Simulation summary

[PBE0@PBE] HZO in Pmmn, no. 59: calculated band gap Eg = 7.00 eV
[PBEsol] rubidium carbonate in P6_3/mcm, no. 193: formation energy per atom = -1.75 eV atom⁻¹; vs expt.: Rb2CO3 (P21/c): formation enthalpy -1136 kJ/mol (298 K)
[LDA] Ge5P8Si in Pm, no. 6: formation energy per atom = 0.25 eV atom⁻¹
[PBEsol] Ge5Si in Imm2, no. 44, -2% uniaxial strain along [100]: unit cell dimension a = 3.913 Å, unit cell dimension b = 11.98 Å, unit cell dimension c = 5.678 Å, crystal density = 4.883 g/cm3, mean nearest-neighbor separation = 2.415 Å, distance from silicon to the closest atom in its first coordination shell = 2.401 Å